{"formula": "CuAl2", "sg": "I4/mcm", "case": "dissolved Pd, rich limits set by the pure elements or spontaneous vacancies, ignoring other compounds", "xc": "r²SCAN", "remark": "this method missed its lab check", "equilibrium activation energy Q for diffusion via Al vacancies in the Cu-rich limit, measured from its lowest-energy site [eV]": 2.02, "equilibrium activation energy Q for diffusion via Al vacancies in the Al-rich limit, measured from its lowest-energy site [eV]": 2.98}